r2SCAN ΔSCF on r2SCAN+rVV10 geometries run on AlN(0001) with 75% F coverage relative to the top-layer Al sites, Si atom (in ClH2Si; bonded to 2 H and Cl, and to F of the surface) of reacted SiH2Cl2 (split into ClH2Si (on Al and F) and Cl (on Al)), surface concentration Γ = 1.00 nm⁻² (remark: not checked against measurements; the slab has an unscreened polarization field; other products may be lower) finished: Si 2p3/2 binding energy shift with respect to Si bound to 2 H and 2 Cl atoms in gaseous SiH2Cl2 = 0.97 eV, initial-state term of the Si 2p3/2 BE shift against Si with bonds to 2 H and 2 Cl in SiH2Cl2 vapour = 1.83 eV, Si 2p3/2 XPS shift, final-state part (ref. Si bonded to 2 H and 2 Cl in SiH2Cl2 gas) = -0.86 eV
r2SCAN ΔSCF on r2SCAN+rVV10 geometries run on non-crystalline HfO2 carrying 6.7 fluorine atoms per nm² of surface, Si atom (in Cl3Si; bonded to 3 Cl, and to O of the surface) of reacted SiCl4 (split into Cl3Si (on O) and Cl (on Hf)), surface concentration Γ = 0.84 nm⁻² (remark: not checked against measurements; one small patch, and a learned potential made the glass; the surface is metastable, as it has a lower form; other products may be lower) finished: silicon 2p3/2 core-electron binding energy shift (ΔCEBE) from Si bonded to 4 Cl in gaseous SiCl4 = -1.18 eV, initial-state Si 2p3/2 chemical shift referenced to Si bonded to 4 Cl atoms in the free SiCl4 molecule = -0.19 eV, final-state component ΔE_final of the Si 2p3/2 shift from Si bonded to 4 Cl in SiCl4 gas = -0.99 eV
PBEsol ΔSCF on r2SCAN+rVV10 geometries run on bare Si(100) slab with p(2×2) dimer buckling, Si atom (bonded to 2 H and 2 N, and to Si of the surface) of intact adsorbed SiH2(NEt2)2, surface concentration Γ = 0.42 nm⁻² (remark: not checked against measurements; partly dissociated, with a bond stretched by over 18%; at best metastable, as a reacted form is lower) finished: Si 2p3/2 chemical shift relative to Si bonded to 2 H and 2 N in gaseous bis(diethylamino)silane = -0.73 eV
r2SCAN ΔSCF on r2SCAN+rVV10 geometries run on hydroxylated wurtzite ZnO(10-10), with 3.0 terminal OH, 3.0 bridging OH and 3.0 H2O per nm², Si atom (in Cl5Si2; bonded to 2 Cl and Si, and to O of the surface) of the adsorbed product of the step O-H* + Si2Cl6 → O-Si(SiCl3)Cl2* + HCl (SiCl3 = trichlorosilyl), coverage 0.75 per nm² (remark: not checked against measurements; the product may have lower forms) finished: Si 2p3/2 CLS vs. the Si site with 3 Cl and one Si as bonded neighbors in gas-phase Si2Cl6 = -2.15 eV, Si 2p3/2 chemical shift in the initial-state approximation, referenced to silicon bonded to 3 Cl and one Si in the free Si2Cl6 molecule = -1.34 eV, final-state contribution to the Si 2p3/2 core-level shift relative to Si bonded to 3 Cl and Si in gas-phase Si2Cl6 = -0.81 eV
PBEsol ΔSCF on r2SCAN+rVV10 geometries run on bare β-Si3N4(10-10), Si atom (bonded to 3 C and N) of intact adsorbed SiMe3(NMe2), coverage 0.76 per nm² (remark: not checked against measurements; a bond of the surface opens) finished: binding-energy shift ΔEB of the Si 2p3/2 level from that of Si bound to N and 3 C in gaseous (CH3)3SiN(CH3)2 = 1.29 eV
RPBE ΔSCF on r2SCAN+rVV10 geometries run on bare Cu(111) slab, Si atom (bonded to 3 H and N, and to 2 Cu of the surface) of intact adsorbed (di-sec-butylamino)silane, surface concentration Γ = 1.14 nm⁻² (remark: not checked against measurements) finished: core-level Si 2p3/2 binding-energy shift (relative to Si bonded to 3 H and N in gaseous SiH3(NsBu2), after adding the adsorbate-free surface's work function) = -1.16 eV
r2SCAN ΔSCF on r2SCAN+rVV10 geometries run on α-cristobalite SiO2(101) with 4.9 single silanols per nm², Si atom (in C2H7O3Si; bonded to O and 2 C, and to O of the surface) of the adsorbed product of the step O-SiHMe2* + O3 → O-SiMe2(OOOH)* (earlier: SiH2Me2 binds at O-H and loses H as H2), coverage 0.61 per nm² (remark: not checked against measurements; the product may have lower forms) finished: core-level Si 2p3/2 binding-energy shift (relative to Si bonded to 2 H and 2 C in gaseous SiH2Me2) = 0.87 eV, initial-state part of the Si 2p3/2 shift (relative to Si bonded to 2 H and 2 C in gaseous SiH2Me2) = 1.49 eV, final-state (screening) part of the Si 2p3/2 shift (relative to Si bonded to 2 H and 2 C in gaseous SiH2Me2) = -0.62 eV
r2SCAN ΔSCF on r2SCAN+rVV10 geometries run on clean (100)-oriented TiN surface, Si atom (in SiH3; bonded to 3 H, and to 2 Ti of the surface) of the adsorbed product of the step SiH3(NiPr2) → SiH3* + NiPr2*, surface concentration Γ = 0.86 nm⁻² (remark: not checked against measurements; the product may have lower forms) finished: ΔBE(Si 2p3/2) vs. Si bonded to 3 H and N in SiH3(NiPr2)(g) (adsorbate-free surface work function added) = -3.85 eV, initial-state part of the Si 2p3/2 shift (relative to Si bonded to 3 H and N in gaseous SiH3(NiPr2), after adding the adsorbate-free surface's work function) = -1.18 eV, final-state (screening) part of the Si 2p3/2 shift (relative to Si bonded to 3 H and N in gaseous SiH3(NiPr2), after adding the adsorbate-free surface's work function) = -2.67 eV
PBEsol ΔSCF on r2SCAN+rVV10 geometries run on clean (110)-oriented GaAs surface, Si atom (in Cl5Si2; bonded to 3 Cl and Si) of reacted Si2Cl6 (split into Cl5Si2 (on As) and Cl (on Ga)), surface concentration Γ = 0.74 nm⁻² (remark: not checked against measurements; other products may be lower) finished: Si 2p3/2 CLS vs. the Si site with 3 Cl and one Si as bonded neighbors in gas-phase Si2Cl6 = -1.38 eV